First-principles data

1. Y3HfFe8 (space group R3m): DFT (r2SCAN) site-projected magnetic moment of Hf -0.84 μ_B
2. CaMg7Al5 (space group Imm2): DFT (r2SCAN) plasma frequency ωp 5.04 eV, square root of the mean-square Fermi velocity 7.32 ×10⁵ m/s, resistivity–mean free path product (ρλ) 15.1 ×10⁻¹⁶ Ω m², lowest free-carrier plasma energy 4.24 eV, highest plasma frequency ωp in any direction 5.84 eV, figure of merit ρλ along the optimal transport axis 12.0 ×10⁻¹⁶ Ω m²
3. In2Sn2S5 (space group C2/m): r²SCAN+rVV10 avg. Bader vol. (In) 20.1 Å3, avg. Bader vol. (Sn) 24.6 Å3, avg. Bader vol. (S) 31.8 Å3
4. In2ThCl6 (space group P21/c): r²SCAN+rVV10 calculated energy band gap 3.55 eV